Calculated properties

K2In2BiSb [C2/m] / r²SCAN+rVV10 / density 5.28 g/cm^3 / E_hull (compound itself excluded from the hull) 2 meV atom⁻¹ / cohesion energy 2.54 eV/atom / D(EF) 0.01 per eV per atom
Er4Al [I4/mmm] / r2SCAN meta-GGA / density 8.36 g/cm^3 / D(EF) 1.03 per eV per atom
YRuBeB [Pna2_1] / r2SCAN meta-GGA / density 6.53 g/cm^3 / E_hull (compound itself excluded from the hull) 25 meV atom⁻¹ / cohesion energy 5.60 eV/atom
Hf3ZrTa4Nb8 [Pm-3m] / GGA-PBEsol / density 11.74 g/cm^3 / E_hull (compound itself excluded from the hull) 68 meV atom⁻¹ / D(EF) 1.59 per eV per atom